{"formula": "MnCo", "sg": "P-6m2", "case": "(11-20) surface, 8.5 Å film", "xc": "PBEsol", "remark": "doubtful", "average nearest-neighbor distance [angstrom]": 2.333, "separation of the film's two opposite outermost atomic planes [angstrom]": 7.122, "minimum interatomic distance [angstrom]": 2.277}
{"formula": "Al2Ga2InAs4P", "sg": "Cm", "xc": "PBE+D3", "remark": "doubtful: it includes the strain energy of another functional's geometry", "InGa2Al2As5–InGa2Al2P5 mixing energy (Cm endmembers as reference) [meV/atom]": 6.575}
{"formula": "chalcopyrite-type CuPN2", "case": "(110) face, d_slab = 7.7 Å", "xc": "r2SCAN", "computed minimum vertical band gap [eV]": 1.807}
{"formula": "Li2TaNbO6 (lithium tantalum niobium oxide)", "sg": "R3", "xc": "HSEsol", "computed energy band gap [eV]": 4.90}
{"formula": "Cs2PdC2 (cesium palladium carbide)", "sg": "P-3m1", "case": "boron on the carbon site (B_C), 1 out of 12", "xc": "PBEsol", "remark": "doubtful", "net spin magnetization integrated over the cell [μ_B]": 1, "highest spin moment of any atom [μ_B]": 0.318}
{"formula": "ordered Hf0.25Zr0.75O2", "sg": "Amm2", "case": "neutral zirconium vacancy defect (Vac_Zr) (site 2 of 2), 24-atom simulation cell", "xc": "PBEsol", "average outward relaxation of the first-neighbor shell around the defect [angstrom]": 0.280, "maximum host-atom displacement [angstrom]": 0.357}
{"formula": "GeSi4C4Sn", "sg": "P3m1", "xc": "r2SCAN+rVV10", "electronic DOS in a window of about ±0.4 eV centered on the Fermi energy [states/eV per atom]": 0.106}
{"formula": "SnHf2SiO8", "sg": "I-4m2", "xc": "MACE-MPA-0 (machine-learned potential)", "cell volume per atom [Å³ per atom]": 12.3}
{"formula": "Zn2Mg2Te3Se", "sg": "R3m", "xc": "PW91", "conduction-band effective mass [m_0]": 0.12}
{"formula": "CoSi2 (cobalt silicide)", "case": "thin (111)-oriented layer, thickness: approx. 9 Å", "xc": "PBE", "electronic DOS in a window of about ±0.2 eV centered on the Fermi energy [states/eV per atom]": 0.694}
{"formula": "Ag", "case": "(110) face, d_slab = 17.6 Å", "xc": "PBE", "work function φ [eV]": 4.19, "measured": "work function 4.19 eV (single crystal, (110) face)"}
{"formula": "GaAl3TeSe3", "sg": "Cm", "xc": "PET-OMAD-S+D3(BJ) (machine-learned potential)", "compression modulus [GPa]": 35}
{"formula": "WMo2Si6 (tungsten molybdenum silicide)", "sg": "C222", "case": "(001) face, d_slab = 19.7 Å", "xc": "PBEsol", "work function φ [eV]": 4.23}
{"formula": "ordered PbSe0.2Te0.8", "sg": "Fmmm", "case": "gallium on the lead site (Ga_Pb) (next to 4 Se and 2 Te), 1 out of 15", "xc": "PET-OMat-S (machine-learned potential)", "remark": "doubtful", "substitution energy E_sub [eV]": 0.76}
{"formula": "tetragonal GeO2", "case": "(110) face, d_slab = 12.5 Å", "xc": "PBEsol", "surface energy [J/m2]": 1.01}
{"formula": "NbWS3Se", "sg": "C2/m", "case": "sheet, 1 layer", "xc": "vdW-DF-C09", "electronic DOS in a window of about ±0.2 eV centered on the Fermi energy [states/eV per atom]": 0.569}